First-principles data

Sc4Ir3Ag (space group P4/mmm, no. 123) by r²SCAN => plasma frequency 3.74 eV, rms Fermi velocity 5.26 ×10⁵ m/s, resistivity times mean free path 20.2 ×10⁻¹⁶ Ω m², lowest plasma frequency 3.59 eV, highest plasma frequency 4.02 eV, resistivity times mean free path along best axis 17.5 ×10⁻¹⁶ Ω m²
ZrVFe (space group Imma, no. 74) by r²SCAN => plasma frequency 3.79 eV, rms Fermi velocity 3.57 ×10⁵ m/s, resistivity times mean free path 12.8 ×10⁻¹⁶ Ω m², lowest plasma frequency 3.64 eV, highest plasma frequency 3.92 eV, resistivity times mean free path along best axis 11.7 ×10⁻¹⁶ Ω m²
Co2Al3Si (space group Fd-3m) by r²SCAN => plasma frequency 2.05 eV, rms Fermi velocity 2.63 ×10⁵ m/s, resistivity times mean free path 42.3 ×10⁻¹⁶ Ω m²
La3SbP2 (space group Immm, no. 71) by r2SCAN+rVV10 => plasma frequency 0.81 eV, rms Fermi velocity 3.73 ×10⁵ m/s, resistivity times mean free path 295 ×10⁻¹⁶ Ω m², lowest plasma frequency 0.74 eV, highest plasma frequency 0.88 eV, resistivity times mean free path along best axis 253 ×10⁻¹⁶ Ω m²
Sr2Ag3Al4Sn (space group P-4m2, no. 115) by r²SCAN => plasma frequency 4.83 eV, rms Fermi velocity 7.27 ×10⁵ m/s, resistivity times mean free path 15.7 ×10⁻¹⁶ Ω m², lowest plasma frequency 3.74 eV, highest plasma frequency 5.29 eV, resistivity times mean free path along best axis 13.1 ×10⁻¹⁶ Ω m²
UOsB4 (space group Cmmm, no. 65) by r²SCAN => plasma frequency 2.30 eV, rms Fermi velocity 2.15 ×10⁵ m/s, resistivity times mean free path 23.6 ×10⁻¹⁶ Ω m², lowest plasma frequency 2.14 eV, highest plasma frequency 2.47 eV, resistivity times mean free path along best axis 20.6 ×10⁻¹⁶ Ω m²
La8CoRhIr2 (space group P2/m, no. 10) by r²SCAN => plasma frequency 2.46 eV, rms Fermi velocity 3.24 ×10⁵ m/s, resistivity times mean free path 27.8 ×10⁻¹⁶ Ω m², lowest plasma frequency 2.27 eV, highest plasma frequency 2.62 eV, resistivity times mean free path along best axis 25.8 ×10⁻¹⁶ Ω m²
TiTaP2 (space group P-3m1, no. 164) by r²SCAN => plasma frequency 4.24 eV, rms Fermi velocity 4.04 ×10⁵ m/s, resistivity times mean free path 11.4 ×10⁻¹⁶ Ω m², lowest plasma frequency 4.04 eV, highest plasma frequency 4.62 eV, resistivity times mean free path along best axis 9.42 ×10⁻¹⁶ Ω m²
SrCuAgSb2 (space group I-4m2) by r2SCAN+rVV10 => plasma frequency 3.34 eV, rms Fermi velocity 5.09 ×10⁵ m/s, resistivity times mean free path 25.2 ×10⁻¹⁶ Ω m², lowest plasma frequency 3.31 eV, highest plasma frequency 3.35 eV, resistivity times mean free path along best axis 23.2 ×10⁻¹⁶ Ω m²
Y2CrGaC (space group P4/mmm, no. 123) by r²SCAN => plasma frequency 2.59 eV, rms Fermi velocity 3.36 ×10⁵ m/s, resistivity times mean free path 27.4 ×10⁻¹⁶ Ω m², lowest plasma frequency 2.09 eV, highest plasma frequency 3.38 eV, resistivity times mean free path along best axis 17.1 ×10⁻¹⁶ Ω m²
Ti5MnIr4 (space group P4/mmm, no. 123) by r²SCAN => plasma frequency 3.49 eV, rms Fermi velocity 3.71 ×10⁵ m/s, resistivity times mean free path 17.0 ×10⁻¹⁶ Ω m², lowest plasma frequency 2.38 eV, highest plasma frequency 3.93 eV, resistivity times mean free path along best axis 13.7 ×10⁻¹⁶ Ω m²
V6MnNi (space group Pm-3, no. 200) by r²SCAN => plasma frequency 3.65 eV, rms Fermi velocity 2.70 ×10⁵ m/s, resistivity times mean free path 10.7 ×10⁻¹⁶ Ω m², spin polarisation of current -8 %
Yb2AmTaO6 (space group P21/c, no. 14) by r²SCAN => plasma frequency 0.39 eV, rms Fermi velocity 0.32 ×10⁵ m/s, resistivity times mean free path 114 ×10⁻¹⁶ Ω m², lowest plasma frequency 0.24 eV, highest plasma frequency 0.52 eV, resistivity times mean free path along best axis 67.9 ×10⁻¹⁶ Ω m²
HfMnCo2 (space group Fm-3m, no. 225) by r²SCAN => plasma frequency 4.38 eV, rms Fermi velocity 5.20 ×10⁵ m/s, resistivity times mean free path 13.9 ×10⁻¹⁶ Ω m², spin polarisation of current 69 %
Li3MnNp3Se8 (space group R-3m) by r²SCAN => plasma frequency 1.42 eV, rms Fermi velocity 2.11 ×10⁵ m/s, resistivity times mean free path 58.0 ×10⁻¹⁶ Ω m², lowest plasma frequency 0.70 eV, highest plasma frequency 1.66 eV, resistivity times mean free path along best axis 43.8 ×10⁻¹⁶ Ω m²
La2Co2Rh3B4 (space group Fmmm, no. 69) by r²SCAN => plasma frequency 2.67 eV, rms Fermi velocity 3.14 ×10⁵ m/s, resistivity times mean free path 23.3 ×10⁻¹⁶ Ω m², lowest plasma frequency 1.75 eV, highest plasma frequency 3.67 eV, resistivity times mean free path along best axis 13.3 ×10⁻¹⁶ Ω m²